DFT results

TbFeNi2Sn2 (space group Amm2) was studied in PBE (remark: 4f levels left out), where its computed E$_g$ sampled on the k-grid (possibly larger than the full-zone gap, set to 0 when less than 0.1 eV) equals 0.00 eV. Within r2SCAN, Mn$_3$BiCu$_2$O$_8$ (space group P31c) is found to have a computed E$_g$ sampled on the k-grid (possibly larger than the full-zone gap, set to 0 when less than 0.1 eV) of 0.00 eV. K6Cr2O7 (space group P21/c) was studied in r2SCAN, where its computed E$_g$ sampled on the k-grid (possibly larger than the full-zone gap, set to 0 when less than 0.1 eV) equals 1.67 eV. Within PBE+U, TmEu2Pt2Ga9 (space group Immm) (remark: 4f levels left out) is found to have a computed E$_g$ sampled on the k-grid (possibly larger than the full-zone gap, set to 0 when less than 0.1 eV) of 0.00 eV. Within r2SCAN, CoNaSi$_2$O$_6$ (space group C2/c) is found to have a computed E$_g$ sampled on the k-grid (possibly larger than the full-zone gap, set to 0 when less than 0.1 eV) of 1.01 eV. Within PBE+U, double perovskite RuNiHo$_2$O$_6$ (remark: 4f levels left out) is found to have a computed E$_g$ sampled on the k-grid (possibly larger than the full-zone gap, set to 0 when less than 0.1 eV) of 0.00 eV. Sn$_4$Fe$_4$Tb$_3$ (space group Fmm2) was studied in PBE (remark: 4f levels left out), where its computed E$_g$ sampled on the k-grid (possibly larger than the full-zone gap, set to 0 when less than 0.1 eV) equals 0.00 eV. V$_3$MnF$_{14}$ (space group C2/m) was studied in r2SCAN, where its computed E$_g$ sampled on the k-grid (possibly larger than the full-zone gap, set to 0 when less than 0.1 eV) equals 0.00 eV.